Calculated properties

| Formula | Case | Functional | Remark | E<sub>act</sub> (adsorbed reactants → TS) [eV] | Barrier height relative to the separated reactants [eV] | Reverse barrier from the adsorbed products [eV] |
|---|---|---|---|---|---|---|
| α-cristobalite SiO2(101) with 4.9 single silanols per nm² | etch step (*O)3SiH + HCl(g) → (*O)3SiCl + H2(g) (HCl replacing H), 1.63 nm² cell | HSE06-D3(BJ)//r2SCAN+rVV10 | r2SCAN+rVV10 missed its lab check on barriers | 1.80 | 1.30 | 2.28 |